DFT results

r²SCAN+rVV10 predicts that Co2 Fe1 Mn1 (P4/mmm, tetragonal) (remark: doubtful: it includes the strain energy of another functional's geometry) has an E_f of -0.24 eV per atom.

OFR2 gives Sr3Pt (P312) an average DOS within approximately ±0.4 eV of the Fermi level of 0.645 states/eV per atom.